Computed values

amorphous SiO2 with 4.1 OH per nm², band of the Si-C stretch of CH2 bonded to C and Si (mixed with the skeletal bend at Si bonded to C, two Cl and O; one mode per cell) at the reacting site before the step O-H* + O-Si(nPr)Cl2* → (O)2Si(nPr)Cl* + HCl (earlier: Si(nPr)Cl3 binds at O-H and loses Cl as HCl), 1.5 nm² cell
functional: DFT-PBEsol
remark: not checked against measurements; one small patch, and a learned potential made the glass
out-of-plane IR intensity per cell: 16 km/mol